At the one-shot HSE06 on r²SCAN+rVV10 orbitals and geometries level, an unsupported ($\bar{1}$11) nanosheet comprising 6 cationic layers of m-ZrO$_2$ (P21/c) (magnesium doping in the outermost cation plane, 1 Mg in place of Zr plus 1 O vacancy per 44 Å², bare surfaces) (remark: the same calculation in r2SCAN+rVV10 missed its lab check) shows a segregation energy relative to the film midplane, with E$_{seg}$ < 0 meaning segregation is favourable of -1.613 eV per Mg.

According to one-shot HSE06 on r²SCAN+rVV10 orbitals and geometries, a wurtzite ZnO (0001) slab model (space group P63mc, 7 cation layers, no substrate) (p(2×2), +P face capped with 2 OH⁻ and −P face with 2 H⁺, 1 Mg on Zn sites per 36 Å², dopants in the top cation layer of the −P face) (remark: the same calculation in r2SCAN+rVV10 missed its lab check) has a segregation energy relative to the film midplane, with E$_{seg}$ < 0 meaning segregation is favourable of 0.046 eV per Mg.

According to r²SCAN+rVV10, a self-supporting (101)-cut sheet of tetragonal anatase (I41/amd) TiO$_2$ made up of 6 layers of cations (2×1 in-plane supercell, bare slab, 1 Mg replacing Ti plus 1 O vacancy in a 39 Å² cell, dopants in the topmost cation layer) (remark: this method missed its lab check) has a segregation energy relative to the film midplane, with E$_{seg}$ < 0 meaning segregation is favourable of -0.872 eV per Mg.

At the one-shot HSE06 on r²SCAN+rVV10 orbitals and geometries level, a vacuum-separated Hf$_{0.5}$Zr$_{0.5}$O$_2$ (001) slab containing 6 cation planes and constructed from the non-centrosymmetric orthorhombic structure (space group Pca2_1) (polar axis ∥ c, Hf–Zr alternating planes, 1×2 cell, 2(OH⁻ on +P face + H⁺ on −P face), 1 Mg on Hf and 1 V_O per 53 Å² cell, dopants at the +P surface, in its outermost cation layer) (remark: the same calculation in r2SCAN+rVV10 missed its lab check; the doped film is only metastable with the dopants in the middle; includes a rearrangement of a face with the dopants in the middle) shows a segregation energy relative to the film midplane, with E$_{seg}$ < 0 meaning segregation is favourable of -0.514 eV per Mg.